Simulation summary

formula; symmetry; method; calculated band gap [eV]
KNaMg2As2; P4mm; M06-HF; 5.54